Formula & Symmetry & Case & Functional & Remark & Substitution energy [eV] \\
\hline
alpha-PbO2 & #60 & F_O, 1 in every 16 substituted & SevenNet-0+D3(BJ) (machine-learned potential) & - & -1.9 \\
monoclinic As2Se3 & #14 & Cl_Se (site 1 of 3), 1 in every 24 substituted & LDA & doubtful: it relaxed to a cell whose proportions differ from the given one's by over 8% & -0.3 \\
Zr3GeO8 & #121 & Cr_Ge, 1 in every 4 substituted & PBEsol & - & 0.3 \\
Ba2MgAl3Ge4 & #21 & Pb_Al (5-fold site), 1 in every 9 substituted & r²SCAN+rVV10+SOC & doubtful: it includes the strain energy of another functional's geometry & 0.8 \\
Y4PtIn3 & #123 & Ag_Pt, 1 in every 4 substituted & PBEsol & doubtful & 1.5 \\
Sc5AlN6 & #164 & Y_Sc (site 3 of 3), 1 in every 20 substituted & PBEsol & - & 1.2 \\
TaCo2Al & Fm-3m & Sc substituting for Ta, 1 in 8 & MACE-MPA-0 (machine-learned potential) & - & -0.8 \\
Cu2B2SSe3 & C2 & Ag substituting for Cu, 1 in 8 & PBEsol & - & 0.7 \\
K2Mo3As3 & #187 & Ge_As (site 1 of 2), 1 in every 12 substituted & r²SCAN & - & 1.2 \\
MgHg3Zn2Te6 & #156 & Ga_Hg (site 1 of 3), 1 in every 9 substituted & PBEsol & doubtful & 0.2 \\
Mo6GaSi & #200 & In_Si, 1 in every 4 substituted & r²SCAN & - & 2.0 \\
ScAlN2 & #99 & Ti_Sc (site 1 of 3), 1 in every 12 substituted & r²SCAN & - & 0.4 \\
2H-Au & - & Cu_Au, 1 in every 36 substituted & MACE-MPA-0 (machine-learned potential) & - & 0.0 \\
famatinite-type Cu3AsSe4 & - & Te_Se, 1 in every 16 substituted & PBEsol & - & 0.4 \\
AuGaTe2 & #1 & Bi_Te (site 1 of 4), 1 in every 12 substituted & rev-vdW-DF2 & doubtful: it includes the strain energy of another functional's geometry & 0.6 \\
VAl12 & #204 & Ga_Al, 1 in every 24 substituted & PET-OMat-S (machine-learned potential) & - & 0.1 \\